We ran HSE06 on the (100) surface plane of CuInGa3 (P21/m, no. 11) (film thickness 11.9 Å) and found that its theoretical electronic band gap is 0.00 eV.